Task: estimate the DFT-r2SCAN result for BaRuNiGe2 (space group I-4m2).
Answer: ρ(300 K) 25.3 micro-ohm cm

Task: estimate the DFT-PBEsol result for TaVWSi₆ (space group #42).
Answer: ρ(300 K) 13.1 micro-ohm cm

Q: What does DFT-PBEsol give for ScAu2Sn (space group P4/mmm)?
A: The ρ(300 K) is 17.8 micro-ohm cm.

Task: estimate the DFT-PBEsol result for Ti2AlC MAX phase (space group P63/mmc).
Answer: ρ(300 K) 11.2 micro-ohm cm
Measurements on it find a resistivity of 40 μΩ cm (ceramic).

Q: What does DFT-PBEsol give for HfTa2AlC4 (space group Pmmm)?
A: The ρ(300 K) is 19.4 micro-ohm cm.

Q: What does DFT-PBEsol give for V4CN3 (space group P2/m) (on the lattice of Nb4CN3) (remark: doubtful)?
A: The ρ(300 K) is 110.1 micro-ohm cm.

Q: What does DFT-PBEsol give for YCu₂Sn (space group #225)?
A: The ρ(300 K) is 13.2 micro-ohm cm.

Task: estimate the DFT-PBEsol result for Ta2WTi (space group Fm-3m) (on the lattice of Ta2WRu).
Answer: ρ(300 K) 15.5 micro-ohm cm

Q: What does DFT-r2SCAN give for VMo₂N₃ (space group #155)?
A: The ρ(300 K) is 15.6 micro-ohm cm.

Task: estimate the DFT-PBEsol result for Mg₃ScAg₄ (space group #123).
Answer: ρ(300 K) 11.4 micro-ohm cm

Q: What does DFT-PBEsol give for TiVW₂ (space group #65)?
A: The ρ(300 K) is 16.1 micro-ohm cm.

Task: estimate the DFT-PBEsol result for Ti2TaSn (space group Fm-3m).
Answer: ρ(300 K) 37.2 micro-ohm cm

Q: What does DFT-PBEsol give for ZrVAl₂ (space group #139) (keeping the TiVAl₂ lattice)?
A: The ρ(300 K) is 20.9 micro-ohm cm.

Task: estimate the DFT-PBEsol result for ScZr₃ (space group #25).
Answer: ρ(300 K) 50.6 micro-ohm cm

Task: estimate the DFT-PBEsol result for MgZn (space group #65).
Answer: ρ(300 K) 7.9 micro-ohm cm
Measurements on MgZn (phase not stated) find a resistivity of 35.088 μΩ cm (polycrystal, 313 K, electrical conductivity, deformed sample).

Task: estimate the DFT-r2SCAN result for HfZrCGe (space group #187).
Answer: ρ(300 K) 34.7 micro-ohm cm

Q: What does DFT-PBEsol give for Ru₄Al₃Sn (space group #47)?
A: The ρ(300 K) is 10.6 micro-ohm cm.

Q: What does DFT-PBEsol give for Y₂Ir₆B (space group #225)?
A: The ρ(300 K) is 8.1 micro-ohm cm.

Task: estimate the DFT-PBEsol result for MgIn₂ (space group #65).
Answer: ρ(300 K) 9.1 micro-ohm cm

Task: estimate the DFT-PBEsol result for VIr (space group P21/m) (on the lattice of NbIr) (remark: doubtful).
Answer: ρ(300 K) 91.5 micro-ohm cm

Q: What does DFT-r2SCAN give for Ta (space group Im-3m)?
A: The ρ(300 K) is 14.2 micro-ohm cm.
As measured, it has a resistivity of 13.1 μΩ cm (bcc).

Task: estimate the DFT-PBEsol result for YHfSb (space group P4/nmm).
Answer: ρ(300 K) 35.7 micro-ohm cm

Q: What does DFT-PBEsol give for Ni₃In₂Au (space group #191)?
A: The ρ(300 K) is 16.5 micro-ohm cm.

Task: estimate the DFT-PBEsol result for V₄C₃ (space group #65).
Answer: ρ(300 K) 24.8 micro-ohm cm